mitrofanovite Pt3Te4 (R-3m)
functional: vdW-DF3-opt2
electronic DOS in a window of about ±0.4 eV centered on the Fermi energy: 0.346 states/eV per atom

BiPd2Sr (#33)
functional: WC
electronic DOS in a window of about ±0.4 eV centered on the Fermi energy: 0.344 states/eV per atom

Al6La2Zn3 (#189)
functional: mBEEF
electronic DOS in a window of about ±0.4 eV centered on the Fermi energy: 0.286 states/eV per atom

B2In3Rh6Sn2 (#189), point defect V_{In}^×, calculated in a cell of 26 atoms
functional: r2SCAN
electronic DOS in a window of about ±0.4 eV centered on the Fermi energy: 0.387 states/eV per atom

PtNiCuAl3 (P3m1), neutral Cu-on-Pt antisite, 36-atom cell
functional: HISS
electronic DOS in a window of about ±0.4 eV centered on the Fermi energy: 0.196 states/eV per atom

C5Ta3Zr2 (#139)
functional: r2SCAN
electronic DOS in a window of about ±0.4 eV centered on the Fermi energy: 0.267 states/eV per atom

AgCaPdZn (#160), point defect Pt_{Pd}, substituted fraction x = 1/8
functional: HSE06
electronic DOS in a window of about ±0.4 eV centered on the Fermi energy: 0.335 states/eV per atom

CaMg2Pt9 (#166), point defect V_{Pt}^× (6-fold site), calculated in a cell of 36 atoms
functional: HSE06
electronic DOS in a window of about ±0.4 eV centered on the Fermi energy: 0.493 states/eV per atom

AgPd4Sr (#216)
functional: LDA
electronic DOS in a window of about ±0.4 eV centered on the Fermi energy: 0.640 states/eV per atom

Ge2HfNbNi (#12), point defect Al_{Ni}, substituted fraction x = 1/6
functional: HSE06
electronic DOS in a window of about ±0.4 eV centered on the Fermi energy: 0.317 states/eV per atom

NbVW2 (#216), point defect Fe_{W} (next to 4 V and 4 W), with 25% iron
functional: HSE06
electronic DOS in a window of about ±0.4 eV centered on the Fermi energy: 0.464 states/eV per atom

As5HfLa4 (#79)
functional: HISS
remark: doubtful: the cell isn't fully relaxed
electronic DOS in a window of about ±0.4 eV centered on the Fermi energy: 0.194 states/eV per atom

Pd5AuCu2 (I4/mmm), neutral N interstitial, 32-atom cell
functional: vdW-DF2
electronic DOS in a window of about ±0.4 eV centered on the Fermi energy: 0.803 states/eV per atom

Ta5Nb5C2N3 (P3m1)
functional: rev-vdW-DF2
electronic DOS in a window of about ±0.4 eV centered on the Fermi energy: 0.403 states/eV per atom

AuC2SiV4 (#187), neutral antisite vanadium on the Au sublattice, calculated in a cell of 32 atoms
functional: r2SCAN+SOC
electronic DOS in a window of about ±0.4 eV centered on the Fermi energy: 0.669 states/eV per atom

Si4Y3 (#63), point defect Ne_{i}^×, calculated in a cell of 28 atoms
functional: PBEsol
electronic DOS in a window of about ±0.4 eV centered on the Fermi energy: 0.394 states/eV per atom